With PBEsol, we obtain for P substituting for S (4-fold site) in V3S4 (P63/m) (1 in 16) an energy of substitution of 1.1 eV. Calculations on a gallium dopant on a germanium site (GaGe) (3-fold site) in Ge₂N₄Zr (R3m, No. 160) (sublattice concentration 1/8) with OFR2 (remark: doubtful: it includes the strain energy of another functional's geometry) yield an energy of substitution of 0.4 eV. With HSE06, we obtain for a hydrogen dopant on an oxygen site (HO) in AuOSeY (Cmme, No. 67) (sublattice concentration 1/8) (remark: doubtful: it includes the strain energy of another functional's geometry) an energy of substitution of 5.2 eV. With r2SCAN+rVV10, we obtain for a niobium dopant on a tungsten site (NbW) (next to 6 Se) in MoS₂Se₆W₃ (Cm, No. 8) (sublattice concentration 1/6) an energy of substitution of -0.9 eV. Calculations on a niobium dopant on a titanium site (NbTi) (next to 8 Rh and 4 Ti) in IrRh₂Ti₃ (P4/mmm, No. 123) (sublattice concentration 1/12) with PET-OMat-S (machine-learned potential) yield an energy of substitution of 0.9 eV. Calculations on Zn substituting for Zr (6-fold site) in hexagonal ZrO (P-62m) (1 in 18) with PBEsol yield an energy of substitution of 3.8 eV. With LDA, we obtain for a tin dopant on an aluminum site (SnAl) in AlCaIr₂Nb (I4̄m2, No. 119) (sublattice concentration 1/5) (remark: doubtful: it includes the strain energy of another functional's geometry) an energy of substitution of 1.1 eV. Calculations on Zr substituting for Ti (next to 6 N) in Ti5Al2CN2 (R-3m) (1 in 20) with vdW-DF2 (remark: doubtful: it includes the strain energy of another functional's geometry) yield an energy of substitution of 0.4 eV. With LDA, we obtain for a phosphorus dopant on an oxygen site (PO) in La₂O (P4/mmm, No. 123) (sublattice concentration 1/8) (remark: doubtful: it includes the strain energy of another functional's geometry) an energy of substitution of 4.3 eV. Calculations on a gallium dopant on a ruthenium site (GaRu) in L21 AlNbRu₂ (sublattice concentration 1/16) with PBEsol yield an energy of substitution of 1.8 eV. Calculations on a lead dopant on an aluminum site (PbAl) in AlCu₇ (Fm3̄m, No. 225) (sublattice concentration 1/4) with BEEF-vdW yield an energy of substitution of 1.9 eV. Calculations on Sc substituting for Ta in Ba2LaTaO6 (C2/m) (1 in 4) with MS1 (remark: doubtful: it includes the strain energy of another functional's geometry) yield an energy of substitution of 4.0 eV. With r2SCAN+rVV10+SOC, we obtain for Sn substituting for Si in Mn5Si3-type Zr5Si3 (P63/mcm) (1 in 12) (remark: doubtful: it includes the strain energy of another functional's geometry) an energy of substitution of 0.9 eV. With HSE06, we obtain for a niobium dopant on a titanium site (NbTi) in Ga₄MnTi (P4/mmm, No. 123) (sublattice concentration 1/4) an energy of substitution of 0.6 eV. With optB88-vdW, we obtain for a strontium dopant on a calcium site (SrCa) in BiCaPd₆ (P4/mmm, No. 123) (sublattice concentration 1/4) (remark: doubtful: it includes the strain energy of another functional's geometry) an energy of substitution of 0.7 eV. With HSE06, we obtain for a silicon dopant on a gallium site (SiGa) in CuGa₂Hf₆ (P6̄2m, No. 189) (sublattice concentration 1/6) (remark: doubtful) an energy of substitution of -0.6 eV. With PBEsol, we obtain for a manganese dopant on a scandium site (MnSc) in Pt₉Sc₂Y (P4/mmm, No. 123) (sublattice concentration 1/4) an energy of substitution of 3.3 eV. With PET-OMat-S (machine-learned potential), we obtain for a manganese dopant on a titanium site (MnTi) (next to 6 Ge) in Ge₂SiTi₃ (P6₃/mmc, No. 194) (sublattice concentration 1/18) an energy of substitution of 1.8 eV. Calculations on a hafnium dopant on a titanium site (HfTi) in Pt₉Ti₂Zr (P4/mmm, No. 123) (sublattice concentration 1/4) with r²SCAN yield an energy of substitution of -0.9 eV. With PBEsol, we obtain for a cadmium dopant on an aluminum site (CdAl) in AlInSb₂ (R3m, No. 160) (sublattice concentration 1/7) an energy of substitution of 0.5 eV. Calculations on a rhenium dopant on a zinc site (ReZn) in chalcopyrite Sb₂SnZn (sublattice concentration 1/8) with SevenNet-l3i5 (machine-learned potential) yield an energy of substitution of 2.6 eV. With WC, we obtain for a selenium dopant on a sulfur site (SeS) (site 1 of 2) in KS (P6̄2m, No. 189) (sublattice concentration 1/18) (remark: doubtful: it includes the strain energy of another functional's geometry) an energy of substitution of 0.1 eV. Calculations on an indium dopant on a copper site (InCu) in AlCuPt₂ (P4/mmm, No. 123) (sublattice concentration 1/8) with LDA (remark: doubtful: it includes the strain energy of another functional's geometry) yield an energy of substitution of 0.4 eV. Calculations on an oxygen dopant on a nitrogen site (ON) (site 2 of 3) in N₃WY (Pm, No. 6) (sublattice concentration 1/21) with r2SCAN+D3(BJ) (remark: doubtful: it includes the strain energy of another functional's geometry) yield an energy of substitution of -2.6 eV.